{"formula": "Hf₃ZrTiSe₁₀", "case": "sulfur-for-selenium substitution (SSe) (site 2 of 10) in a sheet, sublattice concentration 1/20", "xc": "vdW-DF-cx", "remark": "doubtful: it includes the strain energy of another functional's geometry", "ΔE_sub [eV]": -0.58}